Calculations on SrBiO2(NO3) (Cm, no. 8) with r2SCAN meta-GGA yield a highest polar longitudinal frequency of 1490 cm-1.
With r²SCAN and r²SCAN+rVV10, we obtain for ordered Sn0.5Ge0.5Se2 (P-42c, no. 112) a highest polar longitudinal frequency of 311 cm-1.
Calculations on GaVO4 (Cmcm) with r2SCAN meta-GGA yield a highest polar longitudinal frequency of 1032 cm-1.
With r²SCAN and PBEsol+U, we obtain for Y2ScCrS6 (P2_1/c, no. 14) a highest polar longitudinal frequency of 377 cm-1.
Calculations on ordered Ba0.25Sr0.75O (Pm-3m, no. 221) with r2SCAN meta-GGA yield a highest polar longitudinal frequency of 461 cm-1.
With r²SCAN and r²SCAN+rVV10, we obtain for YSbS3 (P2_1/m, no. 11) a highest polar longitudinal frequency of 332 cm-1.
With r2SCAN meta-GGA, we obtain for NaClO4·H2O (C2/c) a highest polar longitudinal frequency of 3759 cm-1.
With r²SCAN+U and HSE06, we obtain for Li2VF6 (P4_2/mnm, no. 136) a highest polar longitudinal frequency of 724 cm-1.
Calculations on Cs2MnP2O7 (Pnma, no. 62) with r²SCAN+U and HSE06 yield a highest polar longitudinal frequency of 1211 cm-1.
With r²SCAN+U and HSE06, we obtain for CsFe(HPO4)F2 (C222_1, no. 20) a highest polar longitudinal frequency of 3133 cm-1.
Calculations on ZrSnS4 (C2/m, no. 12) with r²SCAN and r²SCAN+rVV10 yield a highest polar longitudinal frequency of 352 cm-1.
Calculations on LaTiSiO5 (C2/c, no. 15) with r²SCAN+U and HSE06 yield a highest polar longitudinal frequency of 982 cm-1.
With r²SCAN and r²SCAN+rVV10, we obtain for RbDyZnTe3 (Cmcm, no. 63) a highest polar longitudinal frequency of 196 cm-1.
Calculations on spinel ZnGa2O4 (Fd-3m) with r2SCAN meta-GGA yield a highest polar longitudinal frequency of 669 cm-1.
Calculations on Tm(OH)2Cl (P21/m) with r²SCAN and r²SCAN+rVV10 yield a highest polar longitudinal frequency of 3714 cm-1.
Calculations on La2HfO5 (C2/c, no. 15) with r2SCAN meta-GGA yield a highest polar longitudinal frequency of 630 cm-1.
Calculations on NaBiF6 (R-3) with r2SCAN meta-GGA yield a highest polar longitudinal frequency of 598 cm-1.
With r²SCAN and r²SCAN+rVV10, we obtain for Cu2MgSiTe4 (I-42m, no. 121) a highest polar longitudinal frequency of 370 cm-1.
With r2SCAN meta-GGA, we obtain for catamarcaite Cu6GeWS8 a highest polar longitudinal frequency of 441 cm-1.
Calculations on C5H9LuN2O8 (C2221) with r²SCAN and r²SCAN+rVV10 yield a highest polar longitudinal frequency of 3476 cm-1.
Calculations on BiScTeO6 (P-31c) with r2SCAN meta-GGA yield a highest polar longitudinal frequency of 713 cm-1.
With r²SCAN and r²SCAN+rVV10, we obtain for Mg3Sb2 (P-3m1, no. 164) a highest polar longitudinal frequency of 269 cm-1.
Calculations on KV3O8 (P2_1/m, no. 11) with r2SCAN meta-GGA yield a highest polar longitudinal frequency of 1074 cm-1.
Calculations on K2TcF6 (P-3m1, no. 164) with r²SCAN and HSE06 yield a highest polar longitudinal frequency of 638 cm-1.